Calculated properties

LDA predicts that trigonal Se8 Sn1 Ti2 V1 (P-3m1, #164) (-3.6% biaxial strain in the (0001) plane, other dimensions held) has an electronic density of states near the Fermi level (within about 0.4 eV) of 0.446 states/eV per atom, a spin polarization ratio near the Fermi energy of 7.53 % and a highest spin moment of any atom of 0.618 μB.
AM05 predicts that Mg5ZnO6 (C2/m) (+1% biaxial strain in the (001) plane) has a computed lowest direct bandgap of 3.574 eV.
BLYP gives cubic Fe1 Ru2 Sn1 (Fm-3m, #225) a computed E_g of 0.00 eV.
LDA predicts that monoclinic S1 Sn3 Te7 W1 (Pm, #6) (on the lattice of WMo3STe7) has an electronic density of states near the Fermi level (within about 0.4 eV) of 0.498 states/eV per atom.
PBE predicts that Li4Mg2PbSn (R-3m) (-1.5% uniaxial strain along [0001]) has a lattice constant a of 4.774 angstrom, a c of 23.04 angstrom, a density of 4.408 g cm⁻³, a mean nearest-neighbour distance of 2.857 angstrom, a d_min(Li–first shell) of 2.846 angstrom and a maximum first-shell bond length around lithium of 2.925 angstrom.
PBEsol predicts that orthorhombic Ag3 Cu3 Sn2 (Pmm2, #25) (-1.5% biaxial strain in the (100) plane) has an atomic volume of 15.9 Å³ per atom.
SCAN gives rhombohedral Mo1 N4 Ti2 Zr1 (R3m, #160) a computed E_g of 0.00 eV.
PBEsol gives RuTa4 (I4/mmm) (at 3 GPa) a computed E_g of 0.00 eV.
PBEsol gives trigonal Co4 Fe1 Ni1 (P3m1, #156) a total magnetic moment per atom of 1.56 μ_B/atom.
RPBE predicts that LiB (P63/mmc) (+4.5% shear strain between [0001] and [1-100]) has an electronic density of states near the Fermi level (within about 0.2 eV) of 0.150 states/eV per atom, a mean magnitude of the group velocity on the Fermi surface of 5.644 10⁵ m/s, an E_strained − E_unstrained of 0.593 meV per atom and a τ of 0.371 GPa.
r2SCAN gives tetragonal Al2 As1 N1 (P4/mmm, #123) (-4.5% uniaxial strain along [100]) an electronic density of states near the Fermi level (within about 0.2 eV) of 0.115 states/eV per atom, an E_strained − E_unstrained of 22.84 meV per atom and a tension-positive uniaxial stress of -12.76 GPa.
WC predicts that monoclinic O6 Sc2 Si1 Zn1 (P21/c, #14) (remark: doubtful: it includes the strain energy of another functional's geometry) has a ΔH_f of -2.91 eV/atom.
LDA gives tetragonal Al10 Ru1 Ti5 (P4mm, #99) (remark: doubtful: it includes the strain energy of another functional's geometry) a ΔH_f of -0.45 eV/atom.
PBE predicts that tetragonal Co1 Pt1 Si4 (P4/mmm, #123) (on the lattice of CoNiSi4) has a computed E_g of 0.00 eV.
HSE06@PBE gives CdI2-type MgBr2 (+1% biaxial strain in the (0001) plane, other dimensions held) a computed E_g of 5.43 eV. In the lab, unstrained MgBr2 (P-3m1) shows a band gap of 8.2 eV.
PBE predicts that tetragonal Ge1 Mo1 Si1 (I4mm, #107) has a lattice constant a of 3.277 angstrom, a c of 8.086 angstrom, a density of 7.523 g cm⁻³ and a mean nearest-neighbour distance of 2.639 angstrom.